First-principles data

Crystal	Space group	Method	Elastic constant (C11) [GPa]	Elastic constant (C12) [GPa]	Elastic constant (C13) [GPa]	Elastic constant (C33) [GPa]	Elastic constant (C44) [GPa]
Ti4AgC3	P63/mmc	r²SCAN	370	110	71.5	288	48.9